When CuIrAl10 (Pmmm) (1 + 1 superlattice) is calculated with PBEsol, the density of electronic states g(E) within roughly 0.4 eV on either side of the Fermi level is 0.340 states/eV per atom.
We ran HSE06 on orthorhombic IrSn4 (No. 68) and found that its density of electronic states g(E) within roughly 0.4 eV on either side of the Fermi level is 0.301 states/eV per atom.
When hexagonal CrMoP2 (No. 187) (superlattice with a 4 + 4 repeat) is calculated with vdW-DF2, the density of electronic states g(E) within roughly 0.4 eV on either side of the Fermi level is 0.547 states/eV per atom.
When tetragonal Zr4Ag (No. 139) is calculated with LDA, the density of electronic states g(E) within roughly 0.4 eV on either side of the Fermi level is 1.025 states/eV per atom.